Calculated properties

Crystal, Space group, Method, Bulk modulus [GPa]
rhombohedral ordered Si0.5Ge0.5, "R-3m, No. 166", MACE-MPA-0 (machine-learned potential), 78